With BLYP, we obtain for A15 Cr3Si (under biaxial strain of -1% in the (111) plane) a DOS within ~0.2 eV of EF of 0.733 states/eV per atom, a strain energy of 3.019 meV/atom and a mean in-plane stress σ∥ (positive = tensile) of -4.343 GPa. Calculations on Co4Fe3Ge (space group P4/mmm) (pressurized to 4 GPa) with LDA (VWN) yield a DOS within ~0.2 eV of EF of 0.926 states/eV per atom, a spin polarization near the Fermi level of -58.51 % and a highest spin moment of any atom of 2.745 Bohr magnetons. With WC, we obtain for AlGaIr2 (space group Fm-3m) a DOS within ~0.2 eV of EF of 0.425 states/eV per atom and a Fermi velocity averaged over the Fermi surface of 3.657 10⁵ m/s. With PBEsol, we obtain for Lu2RuNi3 (space group R-3m) (-2.4% biaxial strain in the (10-10) plane) a DOS within ~0.2 eV of EF of 0.909 states/eV per atom, a strain energy of 13.51 meV/atom and a mean in-plane stress σ∥ (positive = tensile) of -6.470 GPa. With r2SCAN, we obtain for NbCo2B4 (space group Immm) a DOS within ~0.2 eV of EF of 0.252 states/eV per atom. With r2SCAN+rVV10, we obtain for Cl2F2Ta (space group P2/c) (pressurized to 4.5 GPa) a DOS within ~0.2 eV of EF of 0.349 states/eV per atom. Calculations on NPtTi3 (space group Pm-3m) with TPSS yield a DOS within ~0.2 eV of EF of 0.743 states/eV per atom. With HSE06, we obtain for InNi3Sn2 (space group P6/mmm) (ε_biax = +3% in the (0001) plane, all other strains zero) a DOS within ~0.2 eV of EF of 0.228 states/eV per atom, a strain energy of 24.68 meV/atom and a mean in-plane stress σ∥ (positive = tensile) of 7.202 GPa. With r2SCAN, we obtain for AuSn (space group P6/mmm) (cell parameters taken from CuSn) (remark: doubtful) a DOS within ~0.2 eV of EF of 0.350 states/eV per atom. Calculations on Sb2V (space group I4/mcm) (ε_biax = -3% in the (110) plane, all other strains zero) with PBEsol yield a DOS within ~0.2 eV of EF of 0.751 states/eV per atom, a strain energy of 32.86 meV/atom and a mean in-plane stress σ∥ (positive = tensile) of -9.829 GPa. With PBEsol, we obtain for PbSiSn2 (space group P3m1) (pressurized to 1.5 GPa) a DOS within ~0.2 eV of EF of 0.203 states/eV per atom. Calculations on PtSn (space group P63/mmc) (cell parameters taken from TiSn) with SOGGA (remark: doubtful: it relaxed to a cell whose proportions differ from the given one's by over 8%) yield a DOS within ~0.2 eV of EF of 0.381 states/eV per atom and a Fermi velocity averaged over the Fermi surface of 8.966 10⁵ m/s.